Formula	Symmetry	Functional	Result
tetragonal Co2MnMo	P4/mmm	r2SCAN	elastic stiffness constant C11 351 GPa; elastic stiffness constant C12 87.9 GPa; elastic stiffness constant C13 150 GPa; elastic stiffness constant C33 329 GPa; elastic stiffness constant C44 122 GPa; elastic stiffness constant C66 76.9 GPa
VMo2B4	Immm	r2SCAN	elastic stiffness constant C11 616 GPa; elastic stiffness constant C12 139 GPa; elastic stiffness constant C13 189 GPa; elastic stiffness constant C22 522 GPa; elastic stiffness constant C23 211 GPa; elastic stiffness constant C33 565 GPa
Sc2AlB6	Pbam	r2SCAN	elastic stiffness constant C44 135 GPa; elastic stiffness constant C55 127 GPa; elastic stiffness constant C66 239 GPa
triclinic Ag2BaSeSnTe3	P1	r2SCAN+rVV10	elastic stiffness constant C45 1.8 GPa; elastic stiffness constant C46 3.1 GPa; elastic stiffness constant C56 -2.9 GPa
orthorhombic HfMnP	Pnma	r2SCAN	elastic stiffness constant C11 323 GPa; elastic stiffness constant C12 144 GPa; elastic stiffness constant C13 80.3 GPa; elastic stiffness constant C22 302 GPa; elastic stiffness constant C23 108 GPa; elastic stiffness constant C33 309 GPa
monoclinic Hf2Se6Ti	C2/m	r2SCAN+rVV10	elastic stiffness constant C44 29.3 GPa; elastic stiffness constant C55 33.6 GPa; elastic stiffness constant C66 23.5 GPa; elastic stiffness constant C15 15.4 GPa; elastic stiffness constant C25 8.3 GPa; elastic stiffness constant C35 27.3 GPa
La3Ag2In2	C2/m	r2SCAN	elastic stiffness constant C11 79.7 GPa; elastic stiffness constant C12 40.8 GPa; elastic stiffness constant C13 34.8 GPa; elastic stiffness constant C22 80.9 GPa; elastic stiffness constant C23 46.1 GPa; elastic stiffness constant C33 77.9 GPa
triclinic F4MgSn	P-1	r2SCAN	elastic stiffness constant C24 9.9 GPa; elastic stiffness constant C25 6.4 GPa; elastic stiffness constant C26 4.6 GPa; elastic stiffness constant C34 -1.0 GPa; elastic stiffness constant C35 15.7 GPa; elastic stiffness constant C36 2.0 GPa
In3SnBi	P21/m	r2SCAN+rVV10	elastic stiffness constant C11 77.6 GPa; elastic stiffness constant C12 32.2 GPa; elastic stiffness constant C13 35.1 GPa; elastic stiffness constant C22 86.7 GPa; elastic stiffness constant C23 33.7 GPa; elastic stiffness constant C33 78.1 GPa
tetragonal As2CoLaPd	P4/nmm	r2SCAN	elastic stiffness constant C11 206 GPa; elastic stiffness constant C12 76.6 GPa; elastic stiffness constant C13 94.4 GPa; elastic stiffness constant C33 212 GPa; elastic stiffness constant C44 71.6 GPa; elastic stiffness constant C66 46.8 GPa
tetragonal GaMnO6Ta	P4_2nm	r2SCAN+U	elastic stiffness constant C11 307 GPa; elastic stiffness constant C12 204 GPa; elastic stiffness constant C13 160 GPa; elastic stiffness constant C33 480 GPa; elastic stiffness constant C44 126 GPa; elastic stiffness constant C66 218 GPa
tetragonal B4NdOs4	P4_2/n	r2SCAN	elastic stiffness constant C11 370 GPa; elastic stiffness constant C12 224 GPa; elastic stiffness constant C13 194 GPa; elastic stiffness constant C33 490 GPa; elastic stiffness constant C44 127 GPa; elastic stiffness constant C66 131 GPa
trigonal ordered Mg0.8Cd0.2Te	P3m1	r2SCAN+rVV10	elastic stiffness constant C11 57.5 GPa; elastic stiffness constant C12 32.8 GPa; elastic stiffness constant C13 27.0 GPa; elastic stiffness constant C33 64.1 GPa; elastic stiffness constant C44 11.0 GPa; elastic stiffness constant C14 0.0 GPa
orthorhombic MnSiYb	Pnma	r2SCAN	elastic stiffness constant C11 147 GPa; elastic stiffness constant C12 29.8 GPa; elastic stiffness constant C13 35.7 GPa; elastic stiffness constant C22 133 GPa; elastic stiffness constant C23 52.3 GPa; elastic stiffness constant C33 97.9 GPa
YSc2Al2	P4/mbm	r2SCAN	elastic stiffness constant C11 137 GPa; elastic stiffness constant C12 35.1 GPa; elastic stiffness constant C13 38.2 GPa; elastic stiffness constant C33 79.7 GPa; elastic stiffness constant C44 58.9 GPa; elastic stiffness constant C66 52.9 GPa
YZr2	Cmcm	r2SCAN	elastic stiffness constant C11 75.0 GPa; elastic stiffness constant C12 63.3 GPa; elastic stiffness constant C13 36.5 GPa; elastic stiffness constant C22 109 GPa; elastic stiffness constant C23 53.2 GPa; elastic stiffness constant C33 133 GPa